Computed values

Crystal, Symmetry, System, Theory, Adsorption energy of CO in the RPA [eV]
CuSn2As3, Cc, "(010) surface, sites: 1", "RPA, on RPBE's structures", -0.32
(10-14) rhombohedral TiNbC2 surface, R-3m, -, "RPA, on RPBE's structures", 0.05
Nb3Al2, P4/mbm, (100) surface, "RPA, on RPBE's structures", -2.57
Rh4Sb3Te5, R3, (10-11) surface, "RPA, on RPBE's structures", -1.08